Calculated properties

- CaB$_{2}$SiO$_{6}$ (#148): PBEsol bulk modulus B$_{0}$ 148 GPa
- GeTi$_{3}$O$_{8}$ (#10): r2SCAN bulk modulus B$_{0}$ 237 GPa